| Compound | Symmetry | Case | Functional | Result |
|---|---|---|---|---|
| Ti3CN2 | Immm | +1.2% biaxial strain in the (010) plane | WC | density of states within about 0.2 eV of the Fermi level 0.368 states/eV per atom |
| ZrMoN2 | P-6m2 | +2% biaxial strain in the (0001) plane | PBE | density of states within about 0.2 eV of the Fermi level 0.267 states/eV per atom; mean Fermi velocity 2.247 10⁵ m/s; energy relative to the unstrained cell 14.91 meV/atom; mean in-plane stress, positive in tension 10.32 GPa |
| NbHfSi4 | F222 | - | r2SCAN | density of states within about 0.2 eV of the Fermi level 0.211 states/eV per atom |
| AuLa | Cmcm | - | PBEsol | density of states within about 0.2 eV of the Fermi level 0.724 states/eV per atom; mean Fermi velocity 4.409 10⁵ m/s; Drude plasma energy (mean over directions) 4.039 eV; resistivity times mean free path, ρλ (mean over directions) 16.42 10⁻¹⁶ Ω m² |
| shandite-type Sn2Ni3S2 | - | at 20 GPa | LDA | density of states within about 0.2 eV of the Fermi level 0.422 states/eV per atom |
| VOCl | - | sheet | PBEsol | density of states within about 0.2 eV of the Fermi level 0.796 states/eV per atom; spin polarisation near the Fermi level 99.95 %; largest spin moment on one atom 1.848 μB |
| PdRh | P4/mmm | -2.4% uniaxial strain along [110] | SCAN | density of states within about 0.2 eV of the Fermi level 1.668 states/eV per atom; mean Fermi velocity 3.709 10⁵ m/s; energy relative to the unstrained cell 5.511 meV/atom; uniaxial stress, positive in tension -4.584 GPa |
| rock-salt ZrC | - | +1.6% biaxial strain in the (110) plane | PBE | density of states within about 0.2 eV of the Fermi level 0.155 states/eV per atom; mean Fermi velocity 5.432 10⁵ m/s |